DFT results

* UHg2 intermetallic [P6/mmm], +2.4% biaxial strain in the (0001) plane: r²SCAN net magnetic moment 1.16 μB/atom
* VTi2S3Se3 [Cm]: r2SCAN+D3(BJ) net magnetic moment 0.14 μB/atom
* Mn2CoPb3 intermetallic [Cmmm]: AM05 net magnetic moment 1.10 μB/atom
* zirconium chromium nickel telluride ZrCrNi4Te6 [Pm]: HSE06 (remark: doubtful) net magnetic moment 0.03 μB/atom
* HoSCl [Pmmn], +1.5% uniaxial strain along [001]: HSE06+D3(BJ) net magnetic moment 1.33 μB/atom
* FeRh4AuGa2 [P4/mmm], +3% biaxial strain in the (001) plane, other dimensions held: LDA net magnetic moment 0.52 μB/atom
* strontium hafnium iridium oxide Sr2HfIrO6 [C2/m]: r²SCAN net magnetic moment 0.10 μB/atom
* Co4Ag3 intermetallic [R-3m], on the lattice of Co4Cu3: GGA-PBEsol net magnetic moment 0.85 μB/atom
* NbCo6Mo intermetallic [P4/mmm]: LDA net magnetic moment 0.33 μB/atom
* samarium tin oxide SmSnO [P4/nmm]: PBEsol+SOC net magnetic moment 1.75 μB/atom
* PuCo2 intermetallic [Fd-3m]: GGA-PBEsol (remark: doubtful) net magnetic moment 1.08 μB/atom
* MnFeNi6 [P4/mmm], +2.4% shear strain between [110] and [001]: GGA-PBEsol net magnetic moment 1.20 μB/atom
* LiOsF6 [R-3]: HSE06 net magnetic moment 0.38 μB/atom
* LaFeO3 [R-3c]: GAM net magnetic moment 0.98 μB/atom; vs experiment: LaFeO3 (orthorhombic perovskite, Pnma): saturation moment per atom 0.0088 μB (single crystal, in a saturating field, weak ferromagnetic moment of canted antiferromagnet, bulk)
* Fe7Cr6 intermetallic [R-3m], +2% biaxial strain in the (0001) plane, other dimensions held: r²SCAN net magnetic moment 1.69 μB/atom
* magnesium vanadium oxide MgVO3 [Cmcm], -2% biaxial strain in the (010) plane: GGA-PBEsol net magnetic moment 0.20 μB/atom